Computed values

## O interstitial in amorphous In-Ga-Zn-O (In:Ga:Zn = 1:3:6), at a site where it rests at charge 0 as a peroxide ion, with O bonded to Zn at 2.04 Å, In at 2.27 Å, Zn at 2.34 Å, and O bonded to Zn at 1.99 Å, Zn at 2.12 Å, Fermi level at the conduction band minimum, against ½O2
DFT-r2SCAN results
remark: a learned potential made the glass; not checked against measurements, and a related check on crystals missed; one site in one model
formation energy (charge 0): 0.82 eV
formation energy (charge -2): -0.90 eV

## RhO(chd) adsorbed on Rh(211), chd: 1,3-cyclohexadiene
optB88-vdW//rev-vdW-DF2 results
remark: the same calculation in rev-vdW-DF2 missed its lab check
formation energy (against Rh(s), CH4(g), H2O(g) and H2(g)): 4.46 eV